First-principles data

Task: estimate the PBEsol on HSE06 geometries result for the complex formed by a Fe atom occupying a Ga lattice site and an As atom occupying a N lattice site in GaN (charge +1, spin 2, about C3v symmetry, nucleus: Ga with 4 N at 1.94 to 1.95 Å, 3.25 Å from the atom with the most spin, mean of 6 alike) (remark: may be spin-contaminated).
Answer: quadrupole coupling eQVzz/h of ⁶⁹Ga -5.52 MHz and net spin on the atom (in its Voronoi cell) 0.014 electrons